Simulation summary

Formula	Space group	Case	Functional	Remark	Result
GaIr₆Ru	#123	zinc on the gallium site, substituted fraction x = 1/4	r2SCAN	-	substitution energy 0.4 eV
Sc2Rh5AlB2	P4/mbm	neutral Rh-on-Al antisite, 40-atom cell	HSE06	-	computed gap between filled and empty levels 0.000 eV
BiLa₂Te	#141	(101) surface plane, d_slab = 11.6 Å	HSE06	-	density of states within about 0.2 eV of the Fermi level 0.348 states/eV per atom
Mg₃Ba	#225	(110) surface plane, d_slab = 11.0 Å	vdW-DF-cx	-	work function 1.2 eV
WYB₄	#55	-	r2SCAN	-	formation energy -0.6 eV/atom
YGe	#141	(001) surface plane, d_slab = 5.3 Å	r2SCAN	doubtful	work function 2.7 eV
Al₂CoTi	#160	-	MACE-MPA-0 (machine-learned potential)	-	bulk modulus 110 GPa
Pd₂PtMg₃	#123	(101) surface plane, d_slab = 11.5 Å	vdW-DF-cx	doubtful: it includes the strain energy of another functional's geometry	surface energy 1.8 J/m2